First-principles data

compound & symmetry & case & theory & result \\
\hline
trigonal CoNi$_{2}$ & P-3m1 & under +4.5% shear between [1-100] and [0001] & r2SCAN+rVV10 & electronic density of states near the Fermi level (within about 0.2 eV) 1.008 states/eV per atom; average electron speed at the Fermi level 3.582 10⁵ m/s; DOS spin polarization near E$_{F}$ -72.73 %; maximum site-projected spin moment 1.919 μB \\
triclinic Hf$_{3}$ZrO$_{8}$ & P-1 & - & DFT-PBE & calculated density 9.238 g/cm³; mean nearest-neighbor separation 2.063 Å; length of lattice vector a 6.356 Å; b-axis length 6.358 Å; c-axis length 7.195 Å \\